DFT results

Calculations on ZrScTi₂Ni₈Al₄ (I4/mmm, No. 139) with DFT (PBEsol) yield a DOS within ~0.4 eV of EF of 0.704 states/eV per atom.
Calculations on Mn₂Ge (P6₃/mmc, No. 194) (NM calculation) with DFT-LDA yield a DOS within ~0.4 eV of EF of 1.887 states/eV per atom.
Calculations on Ta₆Pd₇ (R3̄m, No. 166) with hybrid DFT (HSE06) yield a DOS within ~0.4 eV of EF of 0.742 states/eV per atom.
With AM05, we obtain for PtNiSi₂ (Pm, No. 6) ((001) in-plane biaxial strain of +0.8%) a DOS within ~0.4 eV of EF of 0.285 states/eV per atom.
Calculations on Cr₂VNb₂N₅ (P1, No. 1) (Cm-type ordering) with DFT (r2SCAN) yield a DOS within ~0.4 eV of EF of 0.310 states/eV per atom, a spin polarisation near the Fermi level of 25.42 %, a largest atomic spin magnetic moment of 2.524 μ_B and a relative energy E_rel (reference: C2/m ordering) of 13.82 meV per atom.
Calculations on Ba₃La₆CoCu₂ (P3̄1c, No. 163) with hybrid DFT (HSE06) yield a DOS within ~0.4 eV of EF of 1.288 states/eV per atom.
With DFT (PBEsol), we obtain for AuIn₂ (Pnma, No. 62) ((100) in-plane biaxial strain of +1.6%) a DOS within ~0.4 eV of EF of 0.392 states/eV per atom, a strain energy of 2.638 meV per atom and a ⟨σ∥⟩ (tension positive) of 1.273 GPa.
Calculations on CrTa₄NbC₆ (P2/m, No. 10) with DFT-LDA yield a DOS within ~0.4 eV of EF of 0.416 states/eV per atom, a spin polarisation near the Fermi level of 9.29 % and a largest atomic spin magnetic moment of 1.645 μ_B.
With MVS, we obtain for Nb₃WFe₂ (P4/mmm, No. 123) (NM calculation) a DOS within ~0.4 eV of EF of 1.018 states/eV per atom.
Calculations on AgCu₂O₄ (Imma, No. 74) with DFT (PBEsol) yield a DOS within ~0.4 eV of EF of 0.465 states/eV per atom.
With r²SCAN+SOC, we obtain for Mo₃VS₈ (P6₃/mmc, No. 194) a DOS within ~0.4 eV of EF of 0.324 states/eV per atom.
With rev-vdW-DF2, we obtain for TiPt3S3Te4Se (Cm) a DOS within ~0.4 eV of EF of 0.313 states/eV per atom.
With hybrid DFT (HSE06), we obtain for Sn₃Hf₃C₄Ge₂ (P3m1, No. 156) (pressure: 1 GPa) a DOS within ~0.4 eV of EF of 0.272 states/eV per atom.
Calculations on Ta₄ReTe₁₀ (Cm, No. 8) (under biaxial strain of +2% in the (001) plane, other dimensions fixed) with hybrid DFT (HSE06) yield a DOS within ~0.4 eV of EF of 0.357 states/eV per atom.
With hybrid DFT (HSE06), we obtain for PtRhNiAl₃ (Cmmm, No. 65) a DOS within ~0.4 eV of EF of 0.283 states/eV per atom.
With DFT (PBEsol), we obtain for In₅Al₂N₃As₄ (R3m, No. 160) a DOS within ~0.4 eV of EF of 0.086 states/eV per atom.